Computed values

GaAs(110) with all Ga on-top sites singly occupied by OH and all As on-top sites by H, band of the bend of AsH bonded to three Ga (12 modes per cell), 1.4 nm² supercell by PBEsol => intensity-weighted mean harmonic frequency 521 cm^-1
dissociation of adsorbed SiCl3OC(CH3)(CHC(CH3)(O)) into adsorbed SiCl2OC(CH3)(CHC(CH3)(O)) and an adsorbed Cl atom on the Ni/Si-terminated (111) surface of NiSi by RPBE//rev-vdW-DF2 (remark: a lower, chelated state may have been missed; the saddle is mainly another motion than the bond's breaking) => forward activation barrier from the adsorbed reactant 1.05 eV
EtCOOH adsorbed on W(110), with half a layer of O in threefold hollows (2×1), not dissociated, surface concentration 0.88E14 cm-2 by r2SCAN+rVV10 => distortion energy of the surface on adsorption 0.14 eV, deformation energy of the adsorbate 0.35 eV, adsorbate-surface interaction energy E_int at the adsorbed geometry -1.88 eV, nonlocal correlation contribution to the adsorption energy (dispersion) -0.44 eV
Pca2_1 HfO2 (010) slab in vacuum (6 cation layers), P ∥ c, 1 HF(ads) per face, 26 Å² cell by r2SCAN+rVV10 (remark: not checked against measurements) => mean bond length in cation plane 1 from each surface, averaged over both sides 2.083 Å, mean bond length in cation plane 2 from each surface, averaged over both sides 2.130 Å, mean bond length in cation plane 3 from each surface, averaged over both sides 2.134 Å